crystal; space group; method; remark; average electron effective mass [m₀]
MnLiCsTe2; I-4m2; DFT-r2SCAN; not the ground state; 1.08
ordered Ga0.5Al0.5Sb; Pmm2; r2SCAN+D3(BJ)-ATM; doubtful; 0.15
TiZnAg2S3Te; Cm; DFT-r2SCAN; -; 1.30
WLiNa2O3F3; R3; AK13; doubtful; 8.76
Na2CsH3; Immm; DFT-r2SCAN; doubtful; 0.52
InSbO3; R3m; LAK; -; 0.50
Ga4HgP4Se; R3m; DFT-PBEsol; -; 0.08
MgHe2TiF6; Fm-3m; r2SCAN+D3(BJ); doubtful; 6.18
Au2Ag2CsRbP2; C2; r2SCAN+D3(BJ)-ATM; doubtful; 0.36
CaSr2B2O6; C2/m; DFT-PBEsol; -; 0.57
K2HgGeSe4; I-42m; DFT-PBEsol; -; 0.41
CdCu2I4; P-42m; DFT-r2SCAN; -; 0.24